Calculated properties

Formula & Space group & Functional & Remark & Result \\
\hline
orthorhombic Na3VS2Se2 & Cmm2 & DFT (PBEsol) & - & shear modulus (Hill average) 3.26 GPa; Young's modulus (Hill average) 8.70 GPa; highest zone-centre vibration of the computed cell 482.5 cm⁻¹; Poisson's ratio (Hill average) 0.335; longitudinal speed of sound in a polycrystal 2.756 km/s; transverse speed of sound in a polycrystal 1.374 km/s \\
AgSi & Immm & r2SCAN meta-GGA & - & density 6.320 g/cm³; mean distance to the nearest neighbour 2.492 Å; lattice constant a 2.716 Å; lattice constant b 4.206 Å; lattice constant c 12.51 Å; mean distance from the Ag site to its 11 nearest neighbours 2.985 Å \\
LiKSTe4 & I-4 & DFT (PBEsol) & doubtful: it relaxed to a cell whose proportions differ from the given one's by over 8% & theoretical band gap 0.00 eV \\
monoclinic Ga2Al2N3Sb & Cm & r2SCAN meta-GGA & without LO-TO splitting & highest zone-center phonon 903 cm⁻¹ \\